Calculated properties

Compound	Symmetry	System	Functional	Remark	Bulk resistivity × MFP, c direction [10⁻¹⁶ Ω m²]
Zn2Sr3Ca	P4mm	on the lattice of BaSr3Zn2	r²SCAN	-	23.08
AlAu2Pd2	I4/mmm	-	r²SCAN	-	12.56
GaTi4Si	I422	-	r²SCAN	-	8.016
PtTiSr	P4/nmm	on the lattice of SrHfPt	r²SCAN	-	116.2
PdBaP	P6_3/mmc	on the lattice of BaCuP	GGA-PBEsol	doubtful	60.49
BaCuGaSn2	I4mm	on the lattice of BaPtGaSn2	GGA-PBEsol	-	27.75
AuZnBa2	P3m1	-	SG4	-	18.14
IrMoSr	P4/nmm	-	r²SCAN	-	87.05
AuBaGe	P6_3/mmc	-	GGA-PBEsol	-	51.63
La2Sc	I4/mmm	-	r²SCAN	-	17.76
AuPtTi	P4/nmm	-	GGA-PBEsol	-	24.01
BaZnSi3	I-4m2	-	r²SCAN	-	105.7
Au5La	P4/mmm	-	r²SCAN	-	14.59
SnIn3Au2	P-4m2	-	GGA-PBEsol	-	14.75
ZnPt3Y2	R-3m	-	r²SCAN	-	9.929
Ga2Pt2ScMg	P-3m1	-	r²SCAN	-	10.48
AgSrBa	I4mm	-	r²SCAN	-	21.35
PtAuNi2Si2	P3m1	-	r²SCAN	-	15.19
NiVSi	P6_3/mmc	-	r²SCAN	-	11.52
CuPdLa2Ge2	P-6m2	on the lattice of La2NiCuGe2	GGA-PBEsol	-	287.7
AgPdSr2P2	P-6m2	-	r²SCAN	doubtful	19280
NiPtGe	P4/nmm	-	r²SCAN	-	35.40
La2ZnN2	I4/mmm	on the lattice of MgLa2N2	r²SCAN	-	15.00
RbIn4	I4/mmm	-	GGA-PBEsol	-	50.17
Cu2Sb	P63/mmc	-	r²SCAN	-	8.780
Zr4AlGa	I422	-	r²SCAN	-	10.63
Sc3Sb2Se	P-3m1	-	r²SCAN	-	39.63
PtPdSb2	P-3m1	-	r²SCAN	-	12.11
LaSc2Ga2	I4/mmm	-	r²SCAN	-	17.42
SnZn2Pt2	P-3m1	-	GGA-PBEsol	-	13.31
TiYSi	P4/nmm	-	r²SCAN	-	25.57
InAgCa2	P4/mmm	-	r²SCAN	-	12.44